Computed values

According to rev-vdW-DF2, adsorbed IrF on IrAl(110) (mixed Al/Ir termination, Al precoverage 15.6 nm⁻²) (supercell area of 1.02 nm²) has a smallest bond length between Ir of the adsorbate and Al of the surface of 2.37 Å and an Ir-F bond length of the adsorbed species of 1.94 Å.